Calculated properties

triclinic Ag2Bi2S3Cl2 (space group P-1, No. 2) by r²SCAN shifted to the HSE06 gap + SOC => n (λ = 589 nm, E ⊥ ac) 2.82, index of refraction along c at a wavelength of 589 nm 3.03, n (E ∥ a, λ = 589 nm) 3.17
monoclinic Zn2(O2)(SeO4)2 (space group P21/c, No. 14) by r²SCAN shifted to the HSE06 gap => index of refraction at 589 nm almost perpendicular to the ab-plane 1.65, refractive index at 589 nm in a direction 9° from the a axis 1.66, index of refraction for b-polarized light (589 nm) 1.72
triclinic VOF2 (space group P1, No. 1) by r²SCAN+U shifted to the HSE06 gap => real part of the refractive index at 589 nm with the electric field 44° off the b axis 1.68, refractive index at 589 nm in a direction 37° from the a axis 1.85, real part of the refractive index at 589 nm with the electric field 46° off the b axis 2.19
monoclinic Pb3In2Br8 (space group C2/m, No. 12) by r²SCAN shifted to the HSE06 gap + SOC => index of refraction for b-polarized light (589 nm) 2.36, refractive index at 589 nm in a direction 33° from the a axis 2.39, refractive index at 589 nm at 51° to the c axis 2.53
hexagonal Cs6WP4 (space group P63mc, No. 186) by r²SCAN+rVV10 shifted to the HSE06 gap => real part of the refractive index at 589 nm with the electric field perpendicular to c 3.06, index of refraction along c at a wavelength of 589 nm 2.72
K2CuCl2F2 (space group Cmce) by r²SCAN shifted to the HSE06 gap => n (E ∥ a, λ = 589 nm) 1.68, index of refraction for b-polarized light (589 nm) 1.60, index of refraction along c at a wavelength of 589 nm 1.60
monoclinic LiUI4Br2 (space group C2/m, No. 12) by r²SCAN+rVV10 shifted to the HSE06 gap => refractive index at 589 nm in a direction 39° from the a axis 2.40, index of refraction for b-polarized light (589 nm) 2.80, refractive index at 589 nm at 43° to the c axis 2.87
NiCo3Cr8S16 (space group R3m) by r²SCAN shifted to the HSE06 gap => real part of the refractive index at 589 nm with the electric field perpendicular to c 3.67, index of refraction along c at a wavelength of 589 nm 3.77
triclinic C8H24AsInSi2 (space group P-1, No. 2) by r²SCAN+rVV10 shifted to the HSE06 gap => real part of the refractive index at 589 nm with the electric field 37° off the b axis 1.78, refractive index at 589 nm in a direction 46° from the a axis 1.78, refractive index at 589 nm at 47° to the c axis 1.80
tetragonal YTeF (space group P4/nmm, No. 129) by r²SCAN shifted to the HSE06 gap => real part of the refractive index at 589 nm with the electric field perpendicular to c 3.09, index of refraction along c at a wavelength of 589 nm 2.43
monoclinic C6H15ClN2O (space group P21, No. 4) by r²SCAN+rVV10 shifted to the HSE06 gap => index of refraction at 589 nm almost perpendicular to the ab-plane 1.56, refractive index at 589 nm in a direction 8° from the a axis 1.62, index of refraction for b-polarized light (589 nm) 1.62
monoclinic RbNaTiO3 (space group C2/c, No. 15) by r²SCAN shifted to the HSE06 gap => n (E ∥ a, λ = 589 nm) 1.77, refractive index at 589 nm normal to the ab plane 1.86, index of refraction for b-polarized light (589 nm) 1.87
Li2UPuN4 (space group I-4m2) by r²SCAN shifted to the HSE06 gap => real part of the refractive index at 589 nm with the electric field perpendicular to c 3.36, index of refraction along c at a wavelength of 589 nm 3.21
trigonal Ba2SrSb2 (space group P-3m1, No. 164) by r²SCAN+rVV10 shifted to the HSE06 gap => real part of the refractive index at 589 nm with the electric field perpendicular to c 3.34, index of refraction along c at a wavelength of 589 nm 3.36
triclinic C18H20O2 (space group P-1, No. 2) by r²SCAN+rVV10 shifted to the HSE06 gap => refractive index at 589 nm normal to the ab plane 1.73, refractive index at 589 nm in a direction 42° from the a axis 1.76, real part of the refractive index at 589 nm with the electric field 29° off the b axis 1.88
monoclinic CsAcSnS4 (space group P21/m, No. 11) by r²SCAN+rVV10 shifted to the HSE06 gap => refractive index at 589 nm at 35° to the c axis 2.19, index of refraction for b-polarized light (589 nm) 2.23, refractive index at 589 nm in a direction 17° from the a axis 2.28
orthorhombic Na5MnZr2F15 (space group Cmcm, No. 63) by r²SCAN+U shifted to the HSE06 gap => n (E ∥ a, λ = 589 nm) 1.46, index of refraction for b-polarized light (589 nm) 1.47, index of refraction along c at a wavelength of 589 nm 1.47
RhSbSe4 (space group C2/m) by r²SCAN+rVV10 shifted to the HSE06 gap => refractive index n at 589 nm for polarisation normal to (100) 3.80, index of refraction for b-polarized light (589 nm) 4.33, index of refraction along c at a wavelength of 589 nm 5.16
RbGdW2O8 (space group C2/c) by r²SCAN shifted to the HSE06 gap => refractive index at 589 nm at 61° to the c axis 2.08, refractive index at 589 nm in a direction 21° from the a axis 2.13, index of refraction for b-polarized light (589 nm) 2.14
monoclinic AgCuF4 (space group P21/c, No. 14) by r²SCAN shifted to the HSE06 gap => index of refraction at 589 nm almost perpendicular to the ab-plane 2.01, refractive index at 589 nm in a direction 4° from the a axis 3.34, index of refraction for b-polarized light (589 nm) 3.63
triclinic C10H10ClN3O2S (space group P-1, No. 2) by r²SCAN+rVV10 shifted to the HSE06 gap => real part of the refractive index at 589 nm with the electric field 45° off the b axis 1.58, refractive index at 589 nm in a direction 40° from the a axis 1.96, refractive index at 589 nm at 42° to the c axis 2.54
Rb2RhF5 (space group P4/mmm) by r²SCAN shifted to the HSE06 gap => real part of the refractive index at 589 nm with the electric field perpendicular to c 1.53, index of refraction along c at a wavelength of 589 nm 1.48
triclinic C15H26Br2N2Zn (space group P1, No. 1) by r²SCAN+rVV10 shifted to the HSE06 gap => refractive index at 589 nm at 27° to the c axis 1.67, real part of the refractive index at 589 nm with the electric field 19° off the b axis 1.69, index of refraction at 589 nm approximately perpendicular to the bc-plane 1.71
triclinic C22H32NiO4P2S4 (space group P-1, No. 2) by r²SCAN+rVV10 shifted to the HSE06 gap => refractive index at 589 nm in a direction 20° from the a axis 1.69, refractive index at 589 nm at 57° to the c axis 1.80, real part of the refractive index at 589 nm with the electric field 25° off the b axis 1.85
rhombohedral K2CdZr3S8 (space group R3m, No. 160) by r²SCAN+rVV10 shifted to the HSE06 gap => real part of the refractive index at 589 nm with the electric field perpendicular to c 3.03, index of refraction along c at a wavelength of 589 nm 2.33
monoclinic TlRuV2O8 (space group C2/m, No. 12) by r²SCAN shifted to the HSE06 gap => refractive index at 589 nm in a direction 14° from the a axis 2.47, refractive index at 589 nm at 19° to the c axis 2.71, real part of the refractive index at 589 nm with the electric field 23° off the b axis 2.86
monoclinic Cu(O2)(SeO3) (space group P21/c, No. 14) by r²SCAN shifted to the HSE06 gap => refractive index at 589 nm at 23° to the c axis 1.91, index of refraction for b-polarized light (589 nm) 2.00, refractive index at 589 nm in a direction 41° from the a axis 2.11
beta-Zn2P2O7 (space group C2/m) by r²SCAN shifted to the HSE06 gap => refractive index at 589 nm at 13° to the c axis 1.69, index of refraction for b-polarized light (589 nm) 1.72, refractive index at 589 nm in a direction 28° from the a axis 1.72
rhombohedral RbScS2 (space group R-3m, No. 166) by r²SCAN shifted to the HSE06 gap => real part of the refractive index at 589 nm with the electric field perpendicular to c 2.41, index of refraction along c at a wavelength of 589 nm 2.25
rhombohedral LaNd3O6 (space group R-3, No. 148) by r²SCAN shifted to the HSE06 gap => real part of the refractive index at 589 nm with the electric field perpendicular to c 1.98, index of refraction along c at a wavelength of 589 nm 1.99
hexagonal Rb3U3Ge2O13 (space group P-62c, No. 190) by r²SCAN+U shifted to the HSE06 gap => real part of the refractive index at 589 nm with the electric field perpendicular to c 1.88, index of refraction along c at a wavelength of 589 nm 1.94
rhombohedral GeS (space group R3m, No. 160) by r²SCAN+rVV10 shifted to the HSE06 gap => real part of the refractive index at 589 nm with the electric field perpendicular to c 5.12, index of refraction along c at a wavelength of 589 nm 4.27 [experiment: GeS (Pnma): refractive index = 3.48 (at 589 nm), refractive index = 3.5 (single crystal, 298 K, zero-frequency limit, electronic part only)]